## pyrochlore Pb2Ir2O7
r²SCAN results
nearest neighbours (Ir–O): 1.99 Å
nearest neighbours (Pb–O): 2.22 Å